Calculated properties

Q: What does HSEsol give for the In(Mg) defect in MgLa2CBi (P4/mmm, tetragonal) (1/6 substitution)?
A: The density of states within about 0.4 eV of the Fermi level is 0.335 states/eV per atom.